SnBaCl4 [P4/mmm, no. 123] by GAM -> computed smallest direct gap 3.422 eV
NbI5 [P-1, no. 2], at 6 GPa by DFT (LDA) -> computed smallest direct gap 0.240 eV
AlInCdSe4 [I-4, no. 82] by hybrid DFT (HSE06) -> computed smallest direct gap 2.375 eV
YbTlF3 [Pm-3m, no. 221] by DSH (remark: 4f levels left out) -> computed smallest direct gap 7.278 eV, median energy of the optical transitions 11.68 eV
RbLi2BrCl2 [Immm], -1.6% uniaxial strain along [010] by N12-SX -> computed smallest direct gap 6.213 eV
SrTiV2O8 [P-3m1], +2.4% biaxial strain in the (11-20) plane by DFT (LDA) -> computed smallest direct gap 2.208 eV
Pb2HfTiO6 [P4/mmm] by DFT (r2SCAN) -> computed smallest direct gap 2.020 eV
C6Cl4O2 [P21/c], +0.75% biaxial strain in the (001) plane by r2SCAN+rVV10 -> computed smallest direct gap 1.579 eV
Br [I-43m, no. 217] by rev-vdW-DF2 -> computed smallest direct gap 0.482 eV
AlGa3PAs3 [Pmm2, no. 25] by DFT (LDA) -> computed smallest direct gap 0.844 eV
WInN3 [Pmc2_1, no. 26], +3% isotropic strain within the (001) plane by hybrid DFT (HSE06) -> computed smallest direct gap 2.101 eV, median energy of the optical transitions 4.635 eV
LaAsO4 [I41/a] by DFT (PBEsol) -> computed smallest direct gap 3.916 eV
Zn4Cd6Se2TeS7 [Pm, no. 6] by B3LYP -> computed smallest direct gap 1.403 eV
Al11InO17 [P6_3/mmc, no. 194], +2% isotropic strain within the (10-10) plane by DD-PBE0 -> computed smallest direct gap 6.074 eV
AlCdAgTe3 [Cm, no. 8], +1.6% isotropic strain within the (001) plane by DFT (PBEsol) -> computed smallest direct gap 0.426 eV
C13H10N4Te5 [C2, no. 5] by r2SCAN+D4+SOC -> computed smallest direct gap 1.458 eV